First-principles data

Crystal & Symmetry & Method & net magnetization [μ_B/atom] \\
\hline
LiNi$_{2}$Ga$_{3}$ & Immm & r2SCAN meta-GGA & 0.00 \\
SrMg$_{4}$Sn$_{4}$ & P4/mmm & r2SCAN meta-GGA & 0.00 \\